First-principles data

r2SCAN predicts that SmAuAs2 (Pnma) has a PDOS(EF) of samarium 5d orbitals per eV per atom of Sm of 0.083, a PDOS(EF) of gold 5d orbitals per eV per atom of Au of 0.034, a PDOS(EF) of arsenic 4s orbitals per eV per atom of As of 0.013 and a PDOS(EF) of arsenic 4p orbitals per eV per atom of As of 0.13.